Simulation summary

At the PBEsol level, Sr4Hf2ZrTiO12 [P4/m] (remark: doubtful: the cell and its end members may not have kept one structure) shows a mixing energy relative to Sr2HfTiO6 and Sr2HfZrO6 in the P4/mbm structure of 5.190 meV atom⁻¹.